vdW-DF3-opt1 predicts that trigonal CdSe (cadmium selenide) (P3221, no. 154) has a formation energy of -0.49 eV atom⁻¹. Experiment gives CdSe (P63mc) a formation enthalpy of -136.4 kJ/mol.
DFT (PBEsol) gives cubic Mo1 Ta1 W2 (Fm-3m, no. 225) an atomic volume of 16.0 Å³/atom.